triclinic Ba$_{2}$HgAsSb (P-1, No. 2), neutral vacant barium site (8-fold site), 30-atom supercell, referenced to the pure elements
functional: r²SCAN
formation energy E$_{f}$: 4.6 eV

monoclinic Zn$_{3}$SbI$_{3}$ (Pm, No. 6), bismuth-on-antimony substitution, sublattice concentration 1/4
functional: r2SCAN+SOC
calculated largest spacing between adjacent energy levels near the Fermi level: 1.186 eV
calculated E$_{gap}$ (HOMO-LUMO): 1.186 eV

InAu2SnBi (C2/m), (010) surface, 4.4 Å film
functional: HSE06
workfunction: 4.0 eV

tetragonal CrRh$_{2}$ (I4$_{1}$/amd, No. 141)
functional: PBEsol
formation energy per atom: -0.1 eV atom⁻¹